Simulation summary

DFT-PBEsol run on Sr4Ca4SnGe3 (space group Pm) finished: m_h* (harmonic average over directions) = 0.370 mₑ, mixing energy relative to SrCaSn and SrCaGe in the Pnma structure = 5.320 meV per atom